Simulation summary

[HSE] hexagonal LaTi3 [P-6m2]: lowest optical phonon at the zone centre (negative if imaginary) = 48.70 cm⁻¹
[GGA-PBEsol] Sc4GaC2Sb [P-6m2]: lowest optical phonon at the zone centre (negative if imaginary) = 68.77 cm⁻¹
[GGA-PBEsol] rhombohedral Al5P2AsSb2 [R3m], -3% biaxial strain parallel to (0001), zero out-of-plane strain: lowest optical phonon at the zone centre (negative if imaginary) = 33.20 cm⁻¹
[MACE-MPA-0 (machine-learned potential)] tetragonal Ru4Ni2AlIn5 [I4/mmm]: lowest optical phonon at the zone centre (negative if imaginary) = 57.75 cm⁻¹
[MACE-MPA-0 (machine-learned potential)] rhombohedral BaMg2Cu [R3m]: lowest optical phonon at the zone centre (negative if imaginary) = 62.10 cm⁻¹
[GGA-PBEsol] orthorhombic Ti2RuSi2 [Immm], (001) biaxial strain, ε = +1.6%: lowest optical phonon at the zone centre (negative if imaginary) = 145.1 cm⁻¹
[PET-OMAD-S (machine-learned potential)] tetragonal SnSi9 [I-4]: lowest optical phonon at the zone centre (negative if imaginary) = 111.7 cm⁻¹, mean lattice thermal conductivity at 300 K = 22.79 W/(m K), lattice thermal conductivity across the c axis at 300 K = 23.34 W/(m K), lattice thermal conductivity along the c axis at 300 K = 21.71 W/(m K), mean lattice thermal conductivity at 300 K with a single isotope of each element = 23.94 W/(m K)
[GGA-PBEsol] monoclinic Ta3CuAl2 [P2/m]: lowest optical phonon at the zone centre (negative if imaginary) = 67.91 cm⁻¹, electron-phonon coupling constant λ = 0.512, electrons' mean free path at 300 K = 5.830 nm
[HSE06+D3] NiO2 [P63mc]: lowest optical phonon at the zone centre (negative if imaginary) = 20.91 cm⁻¹
[HSE] rhombohedral MgSe2 [R-3m], (0001) biaxial strain, ε = +1.2%: lowest optical phonon at the zone centre (negative if imaginary) = 96.37 cm⁻¹
[HSE06+D3] 2H-chromium disulfide, sheared by +3.6% between the [11-20] and [0001] axes: lowest optical phonon at the zone centre (negative if imaginary) = 17.64 cm⁻¹
[GGA-PBEsol] SnHfO3 [R3m], -1.5% biaxial strain in the (0001) plane: lowest optical phonon at the zone centre (negative if imaginary) = 125.7 cm⁻¹, mean electronic relative permittivity = 5.863, long-wavelength refractive index (mean over directions) = 2.421, birefringence (extraordinary less ordinary index) = -0.076